Simulation summary

Compound  Symmetry  Case  Method  Remark  Result
trigonal SnFe$_{2}$Sr$_{2}$BaO$_{9}$  P$\bar{3}$m1, #164  -  rMS-RPBEl  doubtful: it includes the strain energy of another functional's geometry  enthalpy of formation -1.9 eV/atom
WO2  Fm-3m  (111) surface, 14.1 Å film  DFT (LDA)  doubtful: it includes the strain energy of another functional's geometry  surface energy per unit area 1.4 J/m²
tetragonal RhIrBaB$_{2}$  I$\bar{4}$m2, #119  -  DFT (LDA)  -  density of electronic states g(E) within roughly 0.4 eV on either side of the Fermi level 0.265 states/eV per atom
trigonal V$_{8}$Ta$_{3}$Zr  P3m1, #156  Va$_{V}^{0}$ (site 3 of 4), 36-atom cell  WC  -  density of electronic states g(E) within roughly 0.4 eV on either side of the Fermi level 1.161 states/eV per atom
tetragonal ZrYAs  P4/nmm, #129  (100) face, 4.1 Å film  DFT-PBEsol  -  surface energy per unit area 1.5 J/m²
rhombohedral Al$_{4}$Pd$_{3}$Ir  R3, #146  -  hybrid DFT (HSE06)  -  density of electronic states g(E) within roughly 0.4 eV on either side of the Fermi level 0.318 states/eV per atom
monoclinic W$_{3}$Si$_{5}$C$_{8}$  Pm, #6  Ge$_{C}$ (site 7 of 8), 1 in 16  hybrid DFT (HSE06)  -  substitutional energy 1.5 eV
tetragonal Zn$_{2}$Ag$_{2}$Ba  I4/mmm, #139  (100) face, 9.4 Å film  r2SCAN+SOC  -  surface energy per unit area 0.7 J/m²